Simulation summary

The etch step (*O)SiF3 + SF4(g) → *OSF3 + SiF4(g) (SF4 breaking the last Si-O back bond; once the site has reacted with 1 HF) on geminal-silanol-terminated α-quartz SiO2(0001) (9.7 OH nm⁻²) (1.44 nm² cell) was studied in transition-state theory on RPBE//r²SCAN+rVV10 (remark: r2SCAN+rVV10 missed its lab check on barriers; the saddle may be that of another motion), where its common logarithm of the rate in s⁻¹ per empty site for crossing the barrier from the gas at 1 Torr and 25 °C equals -34.9, its common logarithm of the rate in s⁻¹ per empty site for crossing the barrier from the gas at 1 Torr and 250 °C equals -19.7 and its common logarithm of the rate in s⁻¹ per empty site for crossing the barrier from the gas at 1 Torr and 600 °C equals -11.4.